Computed values

We ran r2SCAN+DMFT at 600 K with a fixed double counting, paramagnetic on Pd6Se (Pnma) and found that its DMFT gap in the paramagnetic phase is 0.0 eV, its m*/m_band (DMFT) is 1.08, its DMFT-calculated electronic heat capacity coefficient per f.u. is 10.3 mJ/(mol K²), its maximum instantaneous local moment along a single axis (DMFT) is 0.66 μ_B and its largest long-lived local moment along one axis in paramagnetic DMFT is 0.04 μ_B.

When YVNi (P4/nmm) (double counting: fixed, bands: pbesol, kelvin: 600) is calculated with PBEsol+DMFT at 600 K with a fixed double counting, paramagnetic, the DMFT gap in the paramagnetic phase is 0.0 eV, the m*/m_band (DMFT) is 1.40, the DMFT-calculated electronic heat capacity coefficient per f.u. is 14.8 mJ/(mol K²), the largest long-lived local moment along one axis in paramagnetic DMFT is 0.60 μ_B and the maximum instantaneous local moment along a single axis (DMFT) is 2.06 μ_B.

We ran PBEsol+DMFT at 600 K with a fixed double counting, paramagnetic on FeNiPd2As2 (P-4m2) and found that its DMFT gap in the paramagnetic phase is 0.0 eV, its m*/m_band (DMFT) is 1.25, its DMFT-calculated electronic heat capacity coefficient per f.u. is 3.4 mJ/(mol K²), its maximum instantaneous local moment along a single axis (DMFT) is 1.79 μ_B and its largest long-lived local moment along one axis in paramagnetic DMFT is 0.20 μ_B.

When KNaTi2Te4 (P2/c) (double counting: fixed, bands: r2scan, kelvin: 600) is calculated with r2SCAN+DMFT at 600 K with a fixed double counting, paramagnetic, the DMFT gap in the paramagnetic phase is 0.0 eV, the largest long-lived local moment along one axis in paramagnetic DMFT is 0.85 μ_B and the maximum instantaneous local moment along a single axis (DMFT) is 1.63 μ_B.

When HgVTe2 (P63/mmc) (j: 0.3, double counting: fixed, bands: r2scan, kelvin: 600) is calculated with r2SCAN+DMFT at 600 K with J = 0.3 eV and a fixed double counting, paramagnetic, the DMFT gap in the paramagnetic phase is 0.0 eV, the m*/m_band (DMFT) is 1.43, the DMFT-calculated electronic heat capacity coefficient per f.u. is 15.3 mJ/(mol K²), the largest long-lived local moment along one axis in paramagnetic DMFT is 0.45 μ_B and the maximum instantaneous local moment along a single axis (DMFT) is 1.72 μ_B.

When L21 Co2CrGe (u: 6.1, j: 0.35, double counting: fixed, bands: pbesol, kelvin: 600) is calculated with PBEsol+DMFT at 600 K with U = 6.1 eV, J = 0.35 eV and a fixed double counting, paramagnetic, the DMFT gap in the paramagnetic phase is 0.0 eV, the m*/m_band (DMFT) is 1.81, the DMFT-calculated electronic heat capacity coefficient per f.u. is 45.9 mJ/(mol K²), the largest long-lived local moment along one axis in paramagnetic DMFT is 1.12 μ_B and the maximum instantaneous local moment along a single axis (DMFT) is 2.06 μ_B.

We ran PBEsol+DMFT at 600 K with a fixed double counting, paramagnetic on β-divanadium nitride (P-31m) (double counting: fixed, bands: pbesol, kelvin: 600) and found that its DMFT gap in the paramagnetic phase is 0.0 eV, its m*/m_band (DMFT) is 1.27, its DMFT-calculated electronic heat capacity coefficient per f.u. is 5.0 mJ/(mol K²), its largest long-lived local moment along one axis in paramagnetic DMFT is 0.15 μ_B and its maximum instantaneous local moment along a single axis (DMFT) is 1.80 μ_B.

We ran r2SCAN+DMFT at 600 K with no U on the anions and a fixed double counting, paramagnetic on Cr9Te (P4/nmm) (double counting: fixed, bands: r2scan, kelvin: 600) and found that its DMFT gap in the paramagnetic phase is 0.0 eV, its largest long-lived local moment along one axis in paramagnetic DMFT is 1.42 μ_B and its maximum instantaneous local moment along a single axis (DMFT) is 2.52 μ_B.